r²SCAN gives BaPtF5 (P-1) a density of 6.42 g/cm³, an energy above competing phases of 64 meV/atom and a cohesive energy of 4.41 eV/atom. r²SCAN gives RbFeHfF7 (Amm2) a calculated band gap of 1.1 eV. G₀W₀@r2SCAN (with r2SCAN's spin-orbit coupling added) predicts that PbF4 (I4/mmm) has a calculated least direct gap by G0W0 with spin-orbit coupling of 5.40 eV and a calculated excess of the least direct gap over the band gap by G0W0 with spin-orbit coupling of 0.42 eV. r²SCAN predicts that BaPtSn (Pnma) has a shear modulus of 25 GPa and a Young's modulus of 67 GPa.